DFT results

Crystal	Symmetry	Method	Remark	ω_max(Γ) [cm-1]
PtGe4S3Te2	I4mm, no. 107	SevenNet-0 (machine-learned potential)	without LO-TO splitting	336
Hf3CrN4	R-3m, no. 166	SevenNet-0 (machine-learned potential)	without LO-TO splitting	590
Cu2CdSe4	I41/a	SevenNet-l3i5 (machine-learned potential)	doubtful: it relaxed to a cell whose proportions differ from the given one's by over 8%; without LO-TO splitting	268
Be4FeSi	F-43m, no. 216	GGA-PBEsol	without LO-TO splitting	953